formula	space group	case	method	result
SnGe2SiO8	Pmmm	(001) in-plane biaxial strain of -1.5%	DFT (PBE)	E_strained − E_unstrained 9.851 meV per atom; average in-plane stress (tensile positive) -10.31 GPa
FeCo5	P2/m	+3.6% shear deformation between [010] and [001]	PET-OMat-S (machine-learned potential)	E_strained − E_unstrained 3.145 meV per atom; tangential stress 2.496 GPa
WMoN2	P-3m1	(0001) in-plane biaxial strain of +2.4%	SevenNet-l3i5 (machine-learned potential)	E_strained − E_unstrained 17.97 meV per atom; average in-plane stress (tensile positive) 10.60 GPa
In3GaTe4	I422	(001) in-plane biaxial strain of +4.5%	DFT (PBE)	E_strained − E_unstrained 13.03 meV per atom; average in-plane stress (tensile positive) 1.462 GPa
C	-	atomically thin sheet, uniaxially strained by -1.5% along a shortest lattice vector	LCBOP (force field)	E_strained − E_unstrained 5.961 meV per atom; σ_2D (uniaxial, tensile positive) -4.923 N/m
V2W3N5	P-6m2	+2.4% uniaxial strain along [0001], other dimensions held	PET-MAD-S 1.6 (machine-learned potential)	E_strained − E_unstrained 11.26 meV per atom; uniaxial stress σ (positive in tension) 15.57 GPa
Ba3Ti2SnO9	P4/mmm	(100) in-plane biaxial strain of +2.4%	rigid-ion Morse (force field)	E_strained − E_unstrained 10.91 meV per atom; average in-plane stress (tensile positive) 5.289 GPa
Sr3ReH7	P63/mmc	-1.5% uniaxial strain along [0001]	DFT (PBEsol)	E_strained − E_unstrained 1.224 meV per atom; uniaxial stress σ (positive in tension) -1.458 GPa
GeSi5N8	Pm	(001) in-plane biaxial strain of -4.5%	PET-MAD-S 1.6 (machine-learned potential)	E_strained − E_unstrained 64.47 meV per atom; average in-plane stress (tensile positive) -22.70 GPa
sinoite (Si2N2O)	-	(100) in-plane biaxial strain of +1%	r2SCAN meta-GGA	E_strained − E_unstrained 2.051 meV per atom; average in-plane stress (tensile positive) 3.012 GPa
ErNi4Ag	F-43m	-1% biaxial strain in the (001) plane	PET-OMat-S (machine-learned potential)	E_strained − E_unstrained 1.943 meV per atom; average in-plane stress (tensile positive) -2.274 GPa
Fe5Pt3Ni2	P4/mmm	-1.5% biaxial strain in the (100) plane	SevenNet-0 (machine-learned potential)	E_strained − E_unstrained 4.842 meV per atom; average in-plane stress (tensile positive) -3.899 GPa
CoFe2O4	Fd-3m	(001) in-plane biaxial strain of -2%	rigid-ion Morse (force field)	E_strained − E_unstrained 5.843 meV per atom; average in-plane stress (tensile positive) -4.670 GPa
zinc-blende GaAs	F-43m	+1.5% biaxial strain in the (001) plane, other dimensions held	GFN1-xTB (tight binding)	E_strained − E_unstrained 4.126 meV per atom; average in-plane stress (tensile positive) 1.758 GPa
Li4Br3Cl	Pm-3m	+2.25% shear deformation between [001] and [110]	DFT (PBE)	E_strained − E_unstrained 0.638 meV per atom; tangential stress 0.456 GPa
Ti4CN	I-4m2	+1% biaxial strain in the (001) plane, other dimensions held	GFN1-xTB (tight binding)	E_strained − E_unstrained 3.882 meV per atom; average in-plane stress (tensile positive) 4.452 GPa
Zn2GaAl3O8	Cm	(100) in-plane biaxial strain of +2.4%	SevenNet-0 (machine-learned potential)	E_strained − E_unstrained 12.06 meV per atom; average in-plane stress (tensile positive) 7.381 GPa
Mn3Se2	P4mm	+6.75% shear deformation between [100] and [001]	MACE-MPA-0 (machine-learned potential)	E_strained − E_unstrained 5.112 meV per atom; tangential stress 1.403 GPa
WMoSe4	P-6m2	(0001) in-plane biaxial strain of -1.5%	GFN1-xTB (tight binding)	E_strained − E_unstrained 4.844 meV per atom; average in-plane stress (tensile positive) -2.764 GPa
η-Fe5Si3	-	(0001) in-plane biaxial strain of -2%	CHGNet 0.3.0 (machine-learned potential)	E_strained − E_unstrained 5.935 meV per atom; average in-plane stress (tensile positive) -3.968 GPa
La2ZnTi3O10	I-4m2	+1% biaxial (001) strain at constant perpendicular cell length	SevenNet-l3i5 (machine-learned potential)	E_strained − E_unstrained 2.833 meV per atom; average in-plane stress (tensile positive) 3.501 GPa
ScAlO3	R32	(0001) in-plane biaxial strain of -1%	PET-OMAD-S+D3(BJ) (machine-learned potential)	E_strained − E_unstrained 2.648 meV per atom; average in-plane stress (tensile positive) -4.337 GPa
In2NAs	P3m1	(10-10) in-plane biaxial strain of -0.5%	PET-OMAD-S (machine-learned potential)	E_strained − E_unstrained 0.424 meV per atom; average in-plane stress (tensile positive) -0.611 GPa
BeZnSe2	P3m1	+1.5% shear deformation between [0001] and [11-20]	r2SCAN meta-GGA	E_strained − E_unstrained 0.472 meV per atom; tangential stress 0.499 GPa